First-principles data

LAK on r2SCAN geometries predicts that an O atom (bonded to 1 In, 1 Ga and 1 Zn; 3.96 Å from the defect) at interstitial H (charge -1; as H on metal; nearest metals Zn at 1.7 Å, Zn at 1.8 Å, Ga at 3.0 Å, Ga at 3.0 Å and Zn at 3.2 Å) in InGaZnO4 in the amorphous phase (remark: such values missed their lab check; a learned potential made the glass; usually not the lowest form at this charge) has a ¹⁷O quadrupole coupling constant (C_Q) of 3.08 MHz.